Computed values

* 4H-SiC, pair made of a H interstitial and substitutional vanadium on the Si site, 4H polytype, charge +1, spin 1/2, on the quasi-cubic site of Si, about C1 symmetry, nucleus: V with 1 H at 1.85 Å, 4 C at 1.89 to 2.19 Å and 3 Si at 2.55 to 2.62 Å, part of the defect and with the most spin: PBEsol on HSE06 geometries net spin on the atom (in its Voronoi cell) 0.803 electrons
* monoclinic HfO2 (space group P21/c), Ti on Hf's site next to interstitial O, charge +1, spin 1/2, about C1 symmetry, nucleus: Hf with 8 O at 2.08 to 2.35 Å, 2.17 Å from the atom with the most spin: DD-PBE0 on HSE06 geometries net spin on the atom (in its Voronoi cell) -0.012 electrons
* HfZrO4 (space group Pc, No. 7), nearest-neighbor v_O–Sr_Hf pair, polar orthorhombic phase, Hf and Zr in alternate (001) planes, charge +1, spin 1/2, on the O site with 2 Hf and 1 Zr at a mean 2.11 Å, about C1 symmetry, nucleus: Hf with 7 O at 2.09 to 2.23 Å, 3.81 Å from the atom with the most spin: r²SCAN on HSE06 geometries (remark: this charge is never the stable one) net spin on the atom (in its Voronoi cell) -0.001 electrons
* diamond cubic Si (space group Fd-3m, No. 227), nearest-neighbor Fe_i–Au_Si pair, charge 0, spin 3/2, about Cs symmetry, nucleus: Si with 4 Si at 2.34 to 2.40 Å and 1 Fe at 2.61 Å, 2.61 Å from the atom with the most spin: r²SCAN on HSE06 geometries net spin on the atom (in its Voronoi cell) 0.039 electrons